compound; space group; system; method; remark; result
gaseous GaCl2(OPh); -; name: dichloro(phenoxo)gallium; G0W0@ωB97X-D3(BJ)//ωB97X-D3(BJ); not checked against measurements; "ionization energy of occupied level 26, counted from the highest, degenerate levels grouped 28.1 eV; ionization energy of occupied level 27, counted from the highest, degenerate levels grouped 31.7 eV"
H₃PO₄-mediated Ta–O bond scission in the Ta₂O₅ model cluster TaO(OH)₂-OTaO(OH)₂ in water; -; pathway with the entering group first bound to the metal, at 1 M etchant with 2 more explicit waters; LC-ωPBE-D3(BJ)/SMD//B3LYP-D4; "this method missed its lab check; a lower path may exist; the metal has fewer neighbors than in many solids, so may react far more easily than its film; the metal may hold too few waters; ωB97M-V's barriers on metals are below measured ones; forms with a further bridge, which can be much lower, were left out"; "largest free energy barrier at 25 °C measured from the reactants or any preceding minimum 71.5 kJ/mol; base-10 logarithm of the per-bond Eyring rate in s⁻¹ at 25 °C and an etchant concentration of 1 mol L⁻¹ 0.3"
clean Ge(001)-2×1; -; band of the bend of GeH bonded to three Ge (2 modes per cell) at the reacting site after the step AsH3(g) → AsH2* + H* (at the two atoms of one dimer (bare Ge and bare Ge)), 2.6 nm² cell; rev-vdW-DF2; the product may have lower forms; mean harmonic wavenumber weighted by IR intensity 517 1/cm
ordered InAs₀.₂₅P₀.₇₅; P4̄3m; Alᵢ defect, ordered phase of the alloy; hybrid DFT (HSE06); "a lower state may be missing; unreliable, as a larger cell changes the relaxation energy greatly; this method missed its lab check on levels"; reorganisation energy λ for hole capture by a centre of charge +2 0.16 eV
transition state of the gas-phase oxidative addition Rh(hfac)(CO)2 + CH4 → RhH(hfac)(CH3)(CO)2; -; "singlet path; hfac: hexafluoroacetylacetonate"; ωB97X-D3(BJ); -; "bond-breaking C···H distance 1.53 Å; Mayer bond order of the breaking C–H bond 0.35; forming Rh–C bond length 2.14 Å; BO_Mayer(Rh–C) of the forming bond 0.68; forming Rh–H bond length 1.57 Å; BO_Mayer(Rh–H) of the forming bond 0.69"
outward diffusion of O at the Al/Rh-terminated RhAl(110) surface; -; 1.3 O atoms/nm², from its most stable site 2.15 to 4.3 Å deep to that up to 2.15 Å deep; r2SCAN+rVV10 on rescaled rev-vdW-DF2 geometries; not checked against measurements; overall barrier height excluding zero-point energy 0.23 eV
monoclinic HfO₂; P2₁/c; (Hᵢ + S_O) complex, O site with Hf coordination number 3 and average bond distance 2.08 Å, supercell moment 1 μB for charge +2, 0 μB for charge +1; HISS; "it has rearranged away from the named sites; one charge is never the lowest (negative U); such barriers missed their lab check, and real ones can be far lower"; "classical barrier for electron capture at charge state +2 (configuration-coordinate diagram) 1.31 eV; Marcus barrier for conduction-band electron capture by the +2 charge state 2.00 eV"
Ba₄Ti₃O₁₀ (Ruddlesden-Popper); -; (001) film, 0% biaxial strain, Fmm2, axes of the ideal Ruddlesden-Popper cell with a ≤ b; DFT (LDA); "not checked against measurements; the cell is polar, so this may be a frozen ferroelectric's response"; polarization P from ionic displacements and formal charges 9.5 μC cm⁻²
Ru/Si-terminated CsCl-type RuSi(110) precovered with 12.3 F per nm², with SiH₂I₂ adsorbed; -; lateral cell area: 0.97 nm²; r2SCAN+rVV10//rev-vdW-DF2; "the same calculation in rev-vdW-DF2 missed its lab check on clean surfaces; the surface itself rearranges; the layer rearranges into a lower form than its reference; an adsorbed state may be short-lived; it may split as it lands; the layer has a lower arrangement that the search missed; may include a further rebuilding of the surface"; ΔE_ads (negative for stable adsorption) -0.75 eV
Zn-substituted InAlP₂ (P-4m2, 12.5% of the In sublattice, dopant concentration 1.4×10²¹ cm⁻³); -; long-range-ordered alloy, regularly spaced neutral dopants, constrained to the pristine r2SCAN cell, no SO coupling; LAK on r2SCAN geometries; not checked against measurements; "Fermi level depth below the valence band maximum (undoped host, rigid-band approximation, same hole concentration) 0.282 eV; DOS at the Fermi level in the rigid-band approximation (undoped host, same hole density) 9.7e+21 per eV per cm³"
AlF₂* → AlF* + F* step on Al-terminated D0₂₃-ZrAl₃(110); -; -; harmonic transition-state theory on rev-vdW-DF2; this method missed its lab check on barriers; "base-10 logarithm of the forward reaction rate constant in s⁻¹ at 200 °C 7.2; base-10 logarithm of the forward reaction rate constant in s⁻¹ at 300 °C 8.3; base-10 logarithm of the forward reaction rate constant in s⁻¹ at 400 °C 9.0; lg(k_rev/s⁻¹) at 300 °C, site-normalised, unit coverages 10.8"
cubic Y₂O₃; -; (V_Y + Si_Y) complex, charge -1, spin 1/2, on the Y site with 6 O at a mean 2.28 Å and the Y site with 6 O at a mean 2.28 Å, about C1 symmetry, nucleus: Si with 4 O at 1.65 to 1.69 Å, part of the defect, 3.04 Å from the atom with the most spin; hybrid DFT (HSE06); "this charge is never the stable one; the isotropic part lacks core polarization"; "²⁹Si isotropic hyperfine coupling constant 2.47 MHz; b(²⁹Si) (A∥ = a + 2b) -0.45 MHz"